Computed values

We ran HSE06+BSE on CH3N3O2Se (P-1) (+0.8% biaxial strain in the (010) plane) and found that its binding energy E$_{bind}$ of the lowest momentum-direct exciton is 3.318 eV and its E$_{opt}$ (first bright exciton) is 3.070 eV. We ran MS-B86bl on MgLa2FeO6 (C2/m) (at 4 GPa) and found that its magnetic moment is 0.20 μB per atom. When PtSi$_2$ (Pnnm) is calculated with r²SCAN, the cell volume per atom is 16.0 Å³ per atom. When Pd$_4$Co$_3$Fe$_2$ (C2/m) is calculated with PBEsol, the cell volume per atom is 12.7 Å³ per atom. When CO$_2$-III (biaxial ε$_∥$ = +2.25%, (010) plane) is calculated with r2SCAN+D4, the E(ε) − E(0) is 0.736 meV/atom and the mean in-plane stress σ$_∥$ (positive = tensile) is 0.357 GPa. We ran HSE06 on K2ZrTaS6 (Fm-3m) and found that its calculated band-gap energy is 0.00 eV. We ran PET-OMAD-S+D3(BJ) (machine-learned potential) on C6H10BrNPbS2 (P-1) and found that its cell volume per atom is 10.9 Å³ per atom. We ran r2SCAN+D3(BJ) on gray As (ε = +2% along [1$\bar{1}$00], all other strain components zero) (remark: without LO-TO splitting) and found that its highest-frequency Γ mode without LO–TO splitting is 257 1/cm. In the lab, unstrained As (R-3m) shows a highest zone-centre phonon of 257 cm⁻¹ (A1g mode, crystalline As, Raman spectroscopy). When Hf$_3$B$_2$N (P$\bar{3}$m1) (-1.2% uniaxial strain parallel to [0001]) is calculated with r²SCAN, the calculated band-gap energy is 0.00 eV. When C10H14MgN4O8 (P-1) (at 1 GPa) is calculated with LDA (remark: doubtful), the harmonic average of the effective mass of holes over crystal directions is 7.131 mₑ. When PdRb$_2$H$_6$ (Fm$\bar{3}$m) is calculated with LDA+SOC, the cell volume per atom is 15.7 Å³ per atom. When AlCoFe$_2$C (P4/mmm) is calculated with HSE06, the mean density of states in a window of roughly ±0.2 eV centred on E$_F$ is 0.317 states/eV per atom, the spin polarization near E$_F$ is -16.16 % and the highest spin moment of any atom is 2.556 Bohr magnetons.